Simulation summary

Q: What does DFT (PBEsol) give for adsorbed atomic B on the (111) surface of Cu (Fm-3m) (unreconstructed, with the A step (close-packed, with a square microfacet), on the vicinal (557) surface with terraces 12.4 Å wide, one B per 7.6 Å of step, with B at the step, in an hcp hollow, bonded to 1 Cu of the terrace and 2 Cu of the step's edge) (remark: not checked against measurements; on a coarse k-mesh; may be a saddle)?
A: The energy relative to the most stable step site is 1.09 eV.